| Formula | Space group | System | Theory | Remark | E_f [eV/atom] | lab value |
|---|---|---|---|---|---|---|
| monoclinic YAgO2 | C2/m | - | MACE-MPA-0 (machine-learned potential) | - | -2.40 | - |
| triclinic YVS4 | P-1 | - | BEEF-vdW | - | -1.35 | - |
| tetragonal ordered Mg0.6Cd0.4Se | I-4m2 | - | PET-MAD-S 1.6 (machine-learned potential) | - | -1.19 | - |
| orthorhombic Cs2P2SO5 | Imm2 | - | PBEsol | - | -1.96 | - |
| cubic Fe2NiSn | F-43m | - | PET-OMat-S (machine-learned potential) | - | -0.01 | - |
| monoclinic Zn2Si2P3As | C2 | - | r2SCAN | - | -0.37 | - |
| orthorhombic HfSnS4 | Pnc2 | - | HSE06 | - | -0.90 | - |
| tetragonal Ru5RhAl6 | P4/mmm | - | LAK | doubtful: it includes the strain energy of another functional's geometry | -0.82 | - |
| cubic Rh2CuGa | Fm-3m | - | r2SCAN+rVV10 | - | -0.41 | - |
| tetragonal Li2ZnAsS4 | I-42m | - | r2SCAN | - | -0.79 | - |
| monoclinic Ba2O8I3Br | C2 | - | r2SCAN | - | -1.05 | - |
| tetragonal NaBaAgHfSe4 | I-4 | - | optB88-vdW | doubtful: it includes the strain energy of another functional's geometry | -1.25 | - |
| tetragonal W8Hg | I4/mmm | - | BLYP | doubtful: it includes the strain energy of another functional's geometry | 0.31 | - |
| tetragonal CuIn3As2S2 | P-4m2 | - | r2SCAN | - | -0.49 | - |
| monoclinic AgInSSe | Cc | - | LDA | - | -0.42 | - |
| orthorhombic GaB3P2Sb2 | Cmm2 | - | LDA | - | 0.18 | - |
| tetragonal RaAuOF | P4/nmm | - | LDA | - | -1.90 | - |
| hexagonal ScTi2B6 | P6/mmm | - | LDA | doubtful: it includes the strain energy of another functional's geometry | -1.06 | - |
| cubic BTaO4 | F-43m | - | WC | - | -2.65 | - |
| cubic ZnYScAl | F-43m | - | LDA | - | -0.41 | - |
| AsSAt | P21/m | - | PET-MAD-S 1.6 (machine-learned potential) | doubtful: it relaxed to a cell whose proportions differ from the given one's by over 8% | -0.21 | - |
| tetragonal CsCuCl2 | P4/nmm | - | LDA | - | -1.37 | - |
| orthorhombic InGa2PAs2 | Imm2 | - | HSE06 | - | -0.41 | - |
| tetragonal CsScO2 | P4/nmm | - | r2SCAN-L | - | -2.83 | - |
| trigonal Ti3S2Se4 | P3m1 | - | optB88-vdW | doubtful: it includes the strain energy of another functional's geometry | -1.29 | - |
| C40 titanium disilicide | P6_222 | - | rVV10 | - | -0.41 | TiSi2 (Fddd): formation enthalpy = -42.9 kcal/mol (298 K) |
| tetragonal Cu2ZnSnSe2S2 | P-42_1m | 2 + 2 superlattice | r2SCAN | - | -0.52 | - |
| rhombohedral In4Al3P7 | R3m | - | HSE06 | - | -0.48 | - |
| IrCo4 | R-3m | - | LDA | doubtful: it includes the strain energy of another functional's geometry | 0.15 | - |
| cubic LaRu | Pm-3m | - | PET-OMAD-S (machine-learned potential) | - | -0.08 | - |
| rhombohedral TlAlPAs | R3m | - | PBEsol | - | -0.12 | - |
| orthorhombic Au3PS4 | Pmn2_1 | - | MACE-MPA-0 (machine-learned potential) | doubtful: it relaxed to a cell whose proportions differ from the given one's by over 8% | -0.04 | - |